Within r2SCAN+rVV10, the band of the bend of OH bonded to Si (the higher in wavenumber of 2 such; one mode per cell) at the reacting site before the step O-Hf(C5H5)2Cl* + H2O → O-Hf(C5H5)2(OH)* + HCl (earlier: HfCp2Cl2 binds at O-H and loses Cl as HCl) on α-cristobalite SiO2(101) surface with 4.9 single silanol groups per nm² (in-plane cell area of 1.6 nm²) is found to have a contrib. of named motion to band of 76 %.